{"compound": "ilmenite-type lithium niobate", "system": "sheared by +1.8% between the [1-100] and [0001] axes", "method": "hybrid DFT (HSE06)", "theoretical band gap [eV]": 5.6, "measured": "unstrained LiNbO3 (ferroelectric, R3c): optical gap 3.78 eV (direct, optical absorption)"}
{"compound": "orthorhombic TaNa3Se3Te", "space_group": "Cmc2_1", "method": "HSE12s", "theoretical band gap [eV]": 1.9}
{"compound": "Ga4TeSe2S", "space_group": "P3m1", "method": "rev-vdW-DF2", "theoretical band gap [eV]": 0.3}
{"compound": "rhombohedral VLi7O6", "space_group": "R3", "method": "DFT (PBEsol)", "theoretical band gap [eV]": 1.9}
{"compound": "trigonal GaInPt4Y2", "space_group": "P-3m1", "method": "M06-SX", "theoretical band gap [eV]": 0.0}
{"compound": "tetragonal Zn4RuPt5", "space_group": "P4/mmm", "method": "BEEF-vdW", "theoretical band gap [eV]": 0.0}
{"compound": "monoclinic germanium tetrachloride", "space_group": "C2/c", "method": "HSE06+D3", "theoretical band gap [eV]": 5.8}
{"compound": "Ca2TiS2Se2", "space_group": "I4/mmm", "method": "OFR2", "theoretical band gap [eV]": 0.0}
{"compound": "C4N5S3", "space_group": "P-1", "system": "-2% uniaxial strain along [010]", "method": "HSE06+D3(BJ)", "theoretical band gap [eV]": 0.0}
{"compound": "monoclinic TiMo3Se4Te4", "space_group": "Pm", "method": "rMS-RPBEl", "theoretical band gap [eV]": 0.0}
{"compound": "chalcopyrite copper aluminum diselenide", "system": "uniaxial strain ∥ [001]: -1%", "method": "DFT (LDA)", "theoretical band gap [eV]": 0.9, "measured": "unstrained CuAlSe2 (chalcopyrite, I-42d): band gap 2.67 eV"}
{"compound": "rhombohedral LaClAt2", "space_group": "R3m", "method": "N12-SX", "theoretical band gap [eV]": 2.8}
{"compound": "trigonal Pt3Ti2S3Se7", "space_group": "P3m1", "system": "at p = 2 GPa", "method": "OFR2", "theoretical band gap [eV]": 0.0}
{"compound": "orthorhombic Y8C2BiPb3", "space_group": "Amm2", "system": "under biaxial strain of -0.8% in the (001) plane", "method": "HSE12s", "theoretical band gap [eV]": 0.0}
{"compound": "rhombohedral MoCdF6", "space_group": "R-3", "system": "+1.6% biaxial (0001) strain at constant perpendicular cell length", "method": "PBEsol0", "theoretical band gap [eV]": 3.0}
{"compound": "orthorhombic Bi2PdBa", "space_group": "Cmcm", "system": "fixed BaPdSb2 cell", "method": "hybrid DFT (HSE06)", "theoretical band gap [eV]": 0.0}
{"compound": "triclinic C20H10N2", "space_group": "P-1", "system": "at p = 4 GPa", "method": "evGW0@r²SCAN", "theoretical band gap [eV]": 2.0}
{"compound": "monoclinic In2Sb2Se3Te3", "space_group": "P2/m", "system": "fixed Bi2Sb2Se3Te3 cell", "method": "HSE06+D3(BJ)", "theoretical band gap [eV]": 0.0}
{"compound": "tetragonal NbTa4C5", "space_group": "I4/m", "method": "HISS", "theoretical band gap [eV]": 0.0}
{"compound": "orthorhombic Ni2YB2", "space_group": "Fddd", "method": "hybrid DFT (HSE06)", "theoretical band gap [eV]": 0.0}
{"compound": "triclinic C12H16Cl4N2O6Pt", "space_group": "P-1", "system": "at p = 2 GPa", "method": "HSE06+D3(BJ)", "theoretical band gap [eV]": 2.7}
{"compound": "Hf2SnS5Se", "space_group": "P3m1", "system": "+3% biaxial strain in the (0001) plane", "method": "r²SCANh", "theoretical band gap [eV]": 1.7}
{"compound": "trigonal Cu3Nb2Ti2", "space_group": "P3m1", "method": "hybrid DFT (HSE06)", "theoretical band gap [eV]": 0.0}
{"compound": "Pb2CdSnTe4", "space_group": "R3m", "system": "-1% uniaxial strain along [0001]", "method": "TPSS", "theoretical band gap [eV]": 0.4}
{"compound": "cubic tin disulfide", "space_group": "Fd-3m", "method": "DFT (r2SCAN)", "theoretical band gap [eV]": 1.5, "measured": "SnS2 (P-3m1): band gap 2.1 eV (n-type)"}
{"compound": "cubic cesium hexafluoroplatinate(IV)", "space_group": "Fm-3m", "system": "fixed Cs2NiF6 cell", "method": "hybrid DFT (HSE06)", "theoretical band gap [eV]": 4.9}
{"compound": "orthorhombic Sc3SbIn2F14", "space_group": "Imm2", "system": "at p = 20 GPa", "method": "GLLB-SC", "theoretical band gap [eV]": 5.4}
{"compound": "monoclinic NbMg5O6", "space_group": "C2/m", "method": "DFT (PBEsol)", "remark": "doubtful: a missing or small moment may come from starting with too little spin, or none", "theoretical band gap [eV]": 0.0}
{"compound": "hexagonal K2Cs4SbP", "space_group": "P-6m2", "method": "N12", "remark": "doubtful: the gap is so narrow that the bands may be crossed or inverted", "theoretical band gap [eV]": 0.1}
{"compound": "rhombohedral In2AgF7", "space_group": "R-3m", "method": "hybrid DFT (HSE06)", "remark": "doubtful: two programs disagree under PBEsol", "theoretical band gap [eV]": 2.9}
{"compound": "trigonal PtZrVS6", "space_group": "P3m1", "system": "fixed HfZrPtS6 cell", "method": "N12", "theoretical band gap [eV]": 0.0}
{"compound": "Ga2Al2NAs3", "space_group": "Cm", "method": "HSE12s", "theoretical band gap [eV]": 0.3}